First-principles data

v2-sregTM predicts that intermetallic V2IrRh (space group Cmmm, orthorhombic) has a N(E) within ~0.2 eV of EF of 0.609 states/eV per atom. WC gives intermetallic LaY3Ag2 (space group P4/mmm, tetragonal) a N(E) within ~0.2 eV of EF of 1.190 states/eV per atom. DFT (r2SCAN) predicts that intermetallic Fe4PtPd3 (space group P4/mmm, tetragonal) (lattice parameters set to Fe4CoPd3 values) has a N(E) within ~0.2 eV of EF of 0.667 states/eV per atom, a DOS spin polarization near EF of -67.43 % and a max. atomic spin moment ms of 3.250 μB. DFT (LDA) predicts that intermetallic Ti2Pd7 (space group C2/m, monoclinic) has a N(E) within ~0.2 eV of EF of 0.710 states/eV per atom. DFT (r2SCAN) predicts that CuOPTh (space group P4/nmm, tetragonal) (+2% (110) biaxial strain) has a N(E) within ~0.2 eV of EF of 0.034 states/eV per atom, an energy difference ΔE with respect to the unstrained lattice of 8.817 meV/atom and a mean in-plane stress (negative in compression) of 4.566 GPa. DFT (r2SCAN) predicts that B20 AlPt (under uniaxial strain of +0.5% in the [110] direction) has a N(E) within ~0.2 eV of EF of 0.193 states/eV per atom, an energy difference ΔE with respect to the unstrained lattice of 0.253 meV/atom and a σ_uniaxial (tensile > 0) of 1.088 GPa. DFT-PBEsol gives LuInAl2O6 (lutetium indium aluminum oxide) (space group P4/mmm, tetragonal) a N(E) within ~0.2 eV of EF of 0.099 states/eV per atom. AM05 gives C2N2VW3 (space group P3m1, trigonal) a N(E) within ~0.2 eV of EF of 0.271 states/eV per atom. DFT-PBEsol predicts that AgSe (silver selenide) (space group I4/m, tetragonal) (uniaxial [001] strain of +2.4%, laterally clamped) has a N(E) within ~0.2 eV of EF of 0.340 states/eV per atom, an energy difference ΔE with respect to the unstrained lattice of 5.459 meV/atom and a σ_uniaxial (tensile > 0) of 2.960 GPa. DFT (r2SCAN) predicts that Cu6Ge (space group R-3m) has a N(E) within ~0.2 eV of EF of 0.276 states/eV per atom. DFT (r2SCAN) predicts that intermetallic TiW4 (space group I4/m, tetragonal) has a N(E) within ~0.2 eV of EF of 0.556 states/eV per atom. HSEsol gives intermetallic Ni2CuSn (space group Pmmn, orthorhombic) a N(E) within ~0.2 eV of EF of 0.322 states/eV per atom. DFT (r2SCAN) predicts that intermetallic IrCu5 (space group R32, rhombohedral) (-0.75% (10-10) biaxial strain) has a N(E) within ~0.2 eV of EF of 0.435 states/eV per atom, an energy difference ΔE with respect to the unstrained lattice of 1.113 meV/atom and a mean in-plane stress (negative in compression) of -1.960 GPa. r2SCAN+rVV10 predicts that NbPtSe2Te2 (space group P-3m1, trigonal) has a N(E) within ~0.2 eV of EF of 0.401 states/eV per atom, a VRH shear modulus G of 25.82 GPa, an E_Hill of 63.72 GPa, a C11 of 135.0 GPa, a C12 of 38.52 GPa and a C13 of 20.98 GPa. DFT-PBEsol predicts that Mo2VSi2 (molybdenum vanadium silicide) (space group P4/mbm, tetragonal) (+2.4% (001) biaxial strain) has a N(E) within ~0.2 eV of EF of 0.875 states/eV per atom, an energy difference ΔE with respect to the unstrained lattice of 14.99 meV/atom and a mean in-plane stress (negative in compression) of 7.246 GPa. rev-vdW-DF2 predicts that CaGa2Sb (calcium gallium antimonide) (space group P4/mmm, tetragonal) has a N(E) within ~0.2 eV of EF of 0.414 states/eV per atom.